Calculated properties

LaRh₃Si₂ (P6/mmm, no. 191) (r2SCAN structure) was studied in r²SCAN+SOC, where its mean Fermi velocity vF equals 8.17 ×10⁵ m/s.
Within ωB97M-V//ωB97X-D3(BJ), gaseous WSCl (name: chlorosulfidotungsten) (remark: a ground state's spin is unsure) is found to have an E(anion//anion) − E(anion//neutral) of -0.15 eV.